DFT results

orthorhombic Ga1 Ni1 W1 (space group Cmmm) by DFT-PBEsol -> average volume per atom 13.4 Å3/atom
cubic Li1 Se2 (space group Pa-3) by WC -> average volume per atom 20.9 Å3/atom
triclinic C10 Hg1 Mn2 O10 (space group P-1) by vdW-DF-C09 -> enthalpy of formation -0.69 eV per atom
tetragonal Fe7 Ga1 (space group I4/mmm), at the lattice parameters of Fe7Sn by DFT-PBEsol -> mean density of states in a window of roughly ±0.2 eV centred on EF 0.756 states/eV per atom, spin polarization around the Fermi energy -16.46 %, largest local spin magnetic moment μ_spin 2.388 μB
FeCo5Al4 (space group P4/mmm), at 10 GPa by DFT-PBEsol -> relative volume change -4.522 %
tetragonal ordered InP0.5Sb0.5 (space group P-4m2), at 1.5 gigapascals by MACE-MPA-0 (machine-learned potential) -> average volume per atom 24.5 Å3/atom
trigonal Hf2 S10 Sn2 Zr1 (space group P-3m1) by TASK -> electron band mass 0.78 m0
rhombohedral ordered CdS0.8Se0.2 (space group R3m) by DFT-r2SCAN -> electron band mass 0.14 m0